## ordered InAs0.5Sb0.5 (space group #156)
SCAN results
formation energy: -0.23 eV per atom

## Cs2V2O3F2 (space group C2/m)
PBE+U results
formation energy: -2.56 eV per atom

## ZrSi2O6 (space group #21)
GGA-PBE results
remark: doubtful: it includes the strain energy of another functional's geometry
formation energy: -2.96 eV per atom

## Hg2Fe2OF6 (space group #227)
PBE+U results
formation energy: -2.02 eV per atom